At the r²SCAN+rVV10 level, BaAg2SnSe2S2 [C2] shows an average QTAIM charge of Ag of 0.33 e, an average QTAIM charge of Ba of 1.52 e, an average QTAIM charge of Sn of 1.44 e, an average QTAIM charge of Se of -0.85 e and an average QTAIM charge of S of -0.96 e.
According to r2SCAN, Ca2Ag2Zn15 [R-3m] has an ε_1 at 633 nm of -13 and an imaginary relative permittivity (2nk) at 633 nm of 21.
According to r2SCAN, Fe2NiAl4 [I4/mmm] has an average Bader volume of Fe of 21.0 Å3, an average Bader volume of Ni of 19.2 Å3 and an average Bader volume of Al of 8.3 Å3.
According to r²SCAN+rVV10, AuGe2Se2 [C2/m] has a mean interband ε″ (800–2500 nm) of 9.3.
At the r²SCAN+U+rVV10 level, FeOCl [Pmmn] shows an average QTAIM charge of Fe of 1.85 e, an average QTAIM charge of O of -1.25 e and an average QTAIM charge of Cl of -0.59 e.
According to r²SCAN+rVV10, Na3Tl3CaCl8 [R-3m] has a cell volume per atom of 28 Å³ per atom.
At the r2SCAN level, Hf2ZrFe4Si4 [Immm] shows a free-carrier plasma frequency of 2.32 eV, an RMS Fermi velocity of 2.61 ×10⁵ m/s, a resistivity–mean free path product (ρλ) of 25.8 ×10⁻¹⁶ Ω m², a lowest plasma frequency ω_p of 1.95 eV, a maximum Drude plasma frequency of 2.53 eV and a ρλ along the most favorable axis of 22.2 ×10⁻¹⁶ Ω m².
According to r2SCAN, FeAu2 [I4/mmm] has a reflectance trough wavelength of 540 nm and a reflectivity at the dip wavelength of 60 %.